Q: What does r2SCAN-D4//ωB97X-D3(BJ) give for the gas-phase dissociation La(OH)(OiPr)2 → La(OH)(OiPr) + OiPr (remark: not checked against measurements)?
A: The bond dissociation energy (BDE) at 0 K is 4.48 eV.

Q: What does PBE0-D3(BJ)//ωB97X-D3(BJ) give for cleavage of the WF$_{6}$–O(THF) dative bond in gas-phase WF$_{6}$(thf), giving WF$_{6}$ + THF (thf: tetrahydrofuran) (remark: not checked against measurements)?
A: The bond dissociation energy (BDE) at 0 K is 0.17 eV.

Task: estimate the B2GP-PLYP-D3(BJ)//ωB97X-D3(BJ) result for the gas-phase dissociation Ge(Me-amd)2 → Ge(Me-amd) + Me-amd (Me-amd: N,N'-dimethylacetamidinato) (remark: not checked against measurements).
Answer: bond dissociation energy (BDE) at 0 K 3.22 eV

Q: What does ωB97M-V//ωB97X-D3(BJ) give for the gas-phase dissociation V(NtBu)Br3 → V(NtBu)Br2 + Br (remark: not checked against measurements; the double hybrid and the other functionals disagree)?
A: The bond dissociation energy (BDE) at 0 K is 2.54 eV.